Calculated properties

Zr4CuSi in P4/mcc; r²SCAN; μ_0M: 0.065 T; spin polarization ratio at the Fermi level: -17 %
La2ScGaO6 in No. 14; r²SCAN; density-of-states mass of conduction electrons: 6.6 m0; effective DOS N_c (T = 300 K): 4.3e+20 cm^-3; energy offset of the second conduction band from the first: 0.00 eV; effective mass (holes): 1.6 m0; density-of-states mass m_d* for holes: 1.5 m0; effective density of states in the valence band at 300 K: 4.6e+19 cm^-3
Mg4PtAg2 in R-3m; r²SCAN; shortest Mg–Ag distance: 2.72 Å; shortest Mg–Pt distance: 2.78 Å
TeO2 in No. 62; r2SCAN+rVV10 (remark: elastically unstable); second-order elastic constant C44: -2.6 GPa; second-order elastic constant C55: 16.0 GPa; second-order elastic constant C66: -84.1 GPa